compound, space group, functional, remark, reaction energy for loss of solid Li2O [eV per formula unit]
orthorhombic lithium europium oxide LiEuO2, #62, DFT (r2SCAN), the crystal is unstable, -0.12